DFT results

## Ca2 Ir1 Zn7 (P4̄m2, #115)
r²SCAN results
electric field gradient Vzz at Ir: -5.06 ×10²¹ V/m²
Ir quadrupolar asymmetry parameter ηQ: 0.00
magnitude of CQ(Ir): 99.9 MHz
highest NQR transition frequency for Ir: 50.0 MHz

## NdCuS₂(001) covered by PbS(111)
r2SCAN+rVV10 with HSE06 band edges results
remark: 4f levels left out; this method missed its lab check
conduction band step from NdCuS₂ to PbS: -0.61 eV

## Fe1 Pd2 Rh1 (P4mm, #99)
r2SCAN + spin-orbit coupling results
magnetocrystalline anisotropy constant: 0.27 MJ/m³
magneto-crystalline anisotropy energy E_MCA: 0.096 meV per magnetic atom
anisotropy field: 0.66 T
hardness parameter κ: 0.57

## Ga(IO₃)₃ (gallium iodate) (P6₃, #173), Mg-on-Ga substitution, in equilibrium with the competing phases the host would decompose into
r2SCAN with HSE06 band edges results
defect formation energy at mid-gap: 0.34 eV

## zinc-blende GeSi, Sr-on-Ge substitution
DD-RSH-CAM results
(0/−1) CTL above the VBM: 0.33 eV
(0/−1) CTL below the CBM: 0.68 eV

## As1 Cu1 O4 (C2/m, #12), W-on-As substitution
r2SCAN+rVV10 with HSE06 band edges results
(+1/0) CTL above the VBM: 1.37 eV
(+1/0) CTL below the CBM: 0.77 eV

## Ag1 Mg3 Pt2 (Cmmm, #65)
r²SCAN results
electric field gradient Vzz at Pt: -14.6 ×10²¹ V/m²
Pt quadrupolar asymmetry parameter ηQ: 0.14

## Mn1 O6 Te1 Zn2 (C2/c, #15)
r2SCAN + spin-orbit coupling results
Mn orbital moment for magnetization along the b axis: 0.001 μB
m_orb(Mn) for M ∥ [1 0 0.43]: 0.002 μB

## Cd1 S3 Zn2 (Cc, #9)
r²SCAN results
RMS atomic displacement (Cd, a axis, 298 K): 0.117 Å
u_rms(Cd) along b at 298 K: 0.116 Å
root mean square atomic displacement (Cd, ∥ c, 298 K): 0.120 Å
RMS atomic displacement (Zn, a axis, 298 K): 0.107 Å
u_rms(Zn) along b at 298 K: 0.107 Å
root mean square atomic displacement (Zn, ∥ c, 298 K): 0.108 Å

## Hf2 Pt9 V1 (P4/mmm, #123)
r2SCAN + spin-orbit coupling results
orbital contribution to the V magnetic moment with spins oriented along the c axis: 0.037 μB
μ_orb of V (spins ∥ a): 0.014 μB

## LiCrP2O7 (P21)
r2SCAN+U results
RMS atomic displacement (Li, a axis, 298 K): 0.126 Å
u_rms(Li) along b at 298 K: 0.109 Å
root mean square atomic displacement (Li, ∥ c, 298 K): 0.120 Å
RMS atomic displacement (Cr, a axis, 298 K): 0.061 Å
u_rms(Cr) along b at 298 K: 0.061 Å
root mean square atomic displacement (Cr, ∥ c, 298 K): 0.064 Å

## Ag1 In5 Sn1 (C2/c, #15)
r²SCAN results
energy above the convex hull: 84 meV/atom

## Ta2AuAl3 (P63/mmc)
r²SCAN results
electric field gradient Vzz at Au: 5.82 ×10²¹ V/m²
Au quadrupolar asymmetry parameter ηQ: 0.00

## N2 W1 Zn1 (P6₃/mmc, #194), native W interstitial
HSE results
remark: further charges may be stable
(+2/+1) CTL above the VBM: 0.61 eV
(+2/+1) CTL below the CBM: 0.35 eV
(+1/0) CTL above the VBM: 0.71 eV
(+1/0) CTL below the CBM: 0.25 eV

## Au1 Ba4 Sr1 (P2₁/m, #11)
r²SCAN results
magnitude of CQ(Au): 188 MHz
highest NQR transition frequency for Au: 101 MHz

## Ni5 Rh6 Ru1 (Cmmm, #65)
r2SCAN + spin-orbit coupling results
orbital contribution to the Ru magnetic moment with spins oriented along the c axis: 0.002 μB
Ru orbital moment for magnetization along the b axis: 0.028 μB